DFT results

PBEsol on HSE06 geometries run on alpha-GaN, Rh_i defect, charge 0, spin 1/2, about C1 symmetry, nucleus: Ga with 4 N at 1.91 to 1.95 Å, 4.16 Å from the atom with the most spin (remark: the isotropic part lacks core polarization) finished: ⁶⁹Ga isotropic hyperfine coupling = 67.7 MHz, b(⁶⁹Ga) (axial hf term, A∥ = a + 2b) = 5.27 MHz